Calculated properties

Task: estimate the SevenNet-0 (machine-learned potential) result for CuIn2 (R3m).
Answer: ΔEf 0.09 eV atom⁻¹